Calculated properties

* reaction Ru(CH2CHCH2)2(cod)(g) + 3/2 (CH3)3CNH2(g) → Ru(s) + 37/6 CH3CHCH2(g) + 3/2 HCN(g), cod: 1,5-cyclooctadiene: RPBE//rev-vdW-DF2 (remark: this method missed its lab check, putting depositions too far uphill) ΔE_el for the reaction 1.42 eV, Gibbs free energy change at 200 °C for gaseous reactants and products each at 1 bar -4.04 eV, Gibbs free energy change at 300 °C for gaseous reactants and products each at 1 bar -5.07 eV, Gibbs free energy change at 400 °C for gaseous reactants and products each at 1 bar -6.09 eV
* the reaction Mo(CH2CHCH2)4(g) + 2 CH3CH2OH(g) → Mo(s) + 4 CH3CHCH2(g) + 2 CH3CHO(g): r2SCAN+rVV10//rev-vdW-DF2 (remark: this method missed its lab check, putting depositions too far uphill) ΔE_el for the reaction -0.11 eV, Gibbs free energy change at 200 °C for gaseous reactants and products each at 1 bar -3.39 eV, Gibbs free energy change at 300 °C for gaseous reactants and products each at 1 bar -4.01 eV, Gibbs free energy change at 400 °C for gaseous reactants and products each at 1 bar -4.62 eV
* reaction Rh(CH2CHCH2)(CO)2(g) + 1/2 NH3(g) → Rh(s) + 5/6 CH3CHCH2(g) + 1/2 HCN(g) + 2 CO(g) + 1/2 H2(g): rev-vdW-DF2 (remark: this method missed its lab check, putting depositions too far uphill) ΔE_el for the reaction 1.79 eV, Gibbs free energy change at 200 °C for gaseous reactants and products each at 1 bar 0.02 eV, Gibbs free energy change at 300 °C for gaseous reactants and products each at 1 bar -0.31 eV, Gibbs free energy change at 400 °C for gaseous reactants and products each at 1 bar -0.63 eV